First-principles data

* SrPdTeO6 in P312: HSE06, with r²SCAN's spin-orbit correction theoretical bandgap of the photodiode absorber 3.49 eV
* K2Mg2Si2O7 in P-31m: r2SCAN theoretical band gap 6.06 eV
* LaWBO6 in P21, (102) surface: r2SCAN specific surface energy 0.82 J/m²
* Sc3S2 in R-3m, (01-15) surface plane: r2SCAN specific surface energy 0.73 J/m²